DFT results

PBE+D3(BJ) predicts that Sn$_{3}$Ge$_{3}$N$_{8}$ [P$\bar{6}$] (remark: doubtful: it includes the strain energy of another functional's geometry) has a formation energy of 0.2 eV/atom.